dissociation of Rh(hfac)(CO)* into Rh(CO)* and hfac* on Rh(211), hfac: hexafluoroacetylacetonate | rev-vdW-DF2 | Rh-O separation at the saddle point for the dissociating bond 2.25 Å | TS imaginary mode frequency with a frozen slab (absolute value) 34 1/cm | transition-state net Bader charge of the adsorbate -1.13 e | ΔZPE‡ (forward) -0.04 eV